First-principles data

A neutral As atom on P's site in unpassivated clean GaP(110) surface (1.25 nm² supercell) was studied in r2SCAN+rVV10, where its bond-averaged d(As–host) for As in the surface atomic layer equals 2.43 Å, its avg. As-host bond length (As in atomic layer 2) equals 2.42 Å, its mean distance from As in the third atomic layer to its bonded host neighbours equals 2.43 Å, its mean As-host bond length, fourth atomic layer equals 2.42 Å and its mean bond length ⟨d(As–host)⟩ for As at a site in the 6th atomic layer equals 2.42 Å.